Cu2InAlSe4 [I-4, #82], small hole polaron | r2SCAN meta-GGA (remark: no self-trapped carrier was found) | trapping energy 0.00 eV
BaCa2MgSi2O8 [P-3, #147], point defect Al_Si | r2SCAN with HSE06 band edges | zero phonon line (electron capture at charge 0) 5.56 eV | relaxation energy (electron capture at charge 0) 1.58 eV | mean phonon energy (electron capture at charge 0) 58 meV | lower bound on the Huang Rhys factor (electron capture at charge 0) 27.0 | classical barrier to nonradiative capture (electron capture at charge 0) 2.52 eV | emission peak if radiative (electron capture at charge 0) 3.99 eV